When wurtz-stannite Cu₂CdSiS₄ is calculated with DD-r2SCANH with spin-orbit coupling, the DD-r²SCANH Eg(min. direct) − Eg(fundamental) is 0.00 eV.
When Cs₂BaOsO₆ (Fm-3m, No. 225) is calculated with DD-r2SCANH with spin-orbit coupling, the DD-r²SCANH Eg(min. direct) − Eg(fundamental) is 0.02 eV.
We ran DD-r2SCANH with spin-orbit coupling on La2LuAlO6 (R-3) and found that its DD-r²SCANH Eg(min. direct) − Eg(fundamental) is 0.03 eV.
We ran DD-r2SCANH with spin-orbit coupling on LiBaAlF₆ (P-31c, No. 163) and found that its DD-r²SCANH Eg(min. direct) − Eg(fundamental) is 0.00 eV.
We ran DD-r2SCANH with spin-orbit coupling on Na5Tl2Cl7 (Cmmm) and found that its DD-r²SCANH Eg(min. direct) − Eg(fundamental) is 0.12 eV.
We ran DD-r2SCANH with spin-orbit coupling on K₂CuP (Cmcm, No. 63) and found that its DD-r²SCANH Eg(min. direct) − Eg(fundamental) is 0.11 eV.
We ran DD-r2SCANH with spin-orbit coupling on LiLaB2O5 (C2221) and found that its DD-r²SCANH Eg(min. direct) − Eg(fundamental) is 0.22 eV.
We ran DD-r2SCANH with spin-orbit coupling on Cs₂Cd₃Nb₂S₉ (P1, No. 1) and found that its DD-r²SCANH Eg(min. direct) − Eg(fundamental) is 0.02 eV.
We ran DD-r2SCANH with spin-orbit coupling on H-LaBO3 (P21/m) and found that its DD-r²SCANH Eg(min. direct) − Eg(fundamental) is 0.29 eV.
We ran DD-r2SCANH with spin-orbit coupling on Cu₂WO₄ (Fmm2, No. 42) and found that its DD-r²SCANH Eg(min. direct) − Eg(fundamental) is 0.11 eV.
When rhodium(III) oxide (P2₁/m, No. 11) is calculated with DD-r2SCANH with spin-orbit coupling, the DD-r²SCANH Eg(min. direct) − Eg(fundamental) is 0.33 eV.
When BaSrNF (R3m, No. 160) is calculated with DD-r2SCANH with spin-orbit coupling, the DD-r²SCANH Eg(min. direct) − Eg(fundamental) is 0.04 eV.
We ran DD-r2SCANH on α-quartz-type boron phosphate and found that its DD-r²SCANH Eg(min. direct) − Eg(fundamental) is 0.16 eV.
When Be3HCl5 (Cc) is calculated with DD-r2SCANH, the DD-r²SCANH Eg(min. direct) − Eg(fundamental) is 0.11 eV.
We ran DD-r2SCANH with spin-orbit coupling on orthorhombic Sr₂ScGaO₅ and found that its DD-r²SCANH Eg(min. direct) − Eg(fundamental) is 0.00 eV.
We ran DD-r2SCANH with spin-orbit coupling on MgCd(N₃)₄ (I-4, No. 82) and found that its DD-r²SCANH Eg(min. direct) − Eg(fundamental) is 0.02 eV.
When NaCuO2 (C2/m) is calculated with DD-r2SCANH with spin-orbit coupling, the DD-r²SCANH Eg(min. direct) − Eg(fundamental) is 0.41 eV.
When KAuTe2 (P4/mbm) is calculated with DD-r2SCANH with spin-orbit coupling, the DD-r²SCANH Eg(min. direct) − Eg(fundamental) is 0.33 eV.
We ran DD-r2SCANH with spin-orbit coupling on Pd3P2S8 (P-3m1) and found that its DD-r²SCANH Eg(min. direct) − Eg(fundamental) is 0.22 eV.
We ran DD-r2SCANH on Li2B4O7 (I41cd) and found that its DD-r²SCANH Eg(min. direct) − Eg(fundamental) is 0.07 eV.
When ZnGa₂GeN₄ (I-4, No. 82) is calculated with DD-r2SCANH with spin-orbit coupling, the DD-r²SCANH Eg(min. direct) − Eg(fundamental) is 0.00 eV.
When matlockite (lead chlorofluoride) (P4/nmm, No. 129) is calculated with DD-r2SCANH with spin-orbit coupling, the DD-r²SCANH Eg(min. direct) − Eg(fundamental) is 0.06 eV.
We ran DD-r2SCANH with spin-orbit coupling on NaLiThN₂ (P-3m1, No. 164) and found that its DD-r²SCANH Eg(min. direct) − Eg(fundamental) is 0.07 eV.
We ran DD-r2SCANH with spin-orbit coupling on BaLu2O4 (Cmcm) and found that its DD-r²SCANH Eg(min. direct) − Eg(fundamental) is 0.00 eV.
When rhombohedral lanthanum tungsten nitride is calculated with DD-r2SCANH with spin-orbit coupling, the DD-r²SCANH Eg(min. direct) − Eg(fundamental) is 0.25 eV.
We ran DD-r2SCANH with spin-orbit coupling on AcCuMgS₃ (Cmcm, No. 63) and found that its DD-r²SCANH Eg(min. direct) − Eg(fundamental) is 0.34 eV.
We ran DD-r2SCANH with spin-orbit coupling on cesium monoantimonide (P3₁21, No. 152) and found that its DD-r²SCANH Eg(min. direct) − Eg(fundamental) is 0.11 eV.
When Ba₂SrUO₆ (R-3, No. 148) is calculated with DD-r2SCANH with spin-orbit coupling, the DD-r²SCANH Eg(min. direct) − Eg(fundamental) is 0.03 eV.
When potassium metaborate (R-3c, No. 167) is calculated with DD-r2SCANH, the DD-r²SCANH Eg(min. direct) − Eg(fundamental) is 0.00 eV.
We ran DD-r2SCANH with spin-orbit coupling on PbSi₂O₆ (P-31m, No. 162) and found that its DD-r²SCANH Eg(min. direct) − Eg(fundamental) is 0.20 eV.
When K2Cd(N3)4 (C2) is calculated with DD-r2SCANH with spin-orbit coupling, the DD-r²SCANH Eg(min. direct) − Eg(fundamental) is 0.08 eV.
We ran DD-r2SCANH on LiScSi₂O₆ (Pbcn, No. 60) and found that its DD-r²SCANH Eg(min. direct) − Eg(fundamental) is 0.18 eV.